{"compound": "1L-NbOF2 in the NbOI2-type phase", "system": "in a form with the cell's two metals shifted opposite ways, on its own relaxed lattice", "method": "LDA", "remark": "not checked against measurements; rough, as the gap is nearly or fully closed; it has no polar well", "energy difference ΔE (this structure minus the polar one) [meV per 8-atom cell]": -4.48}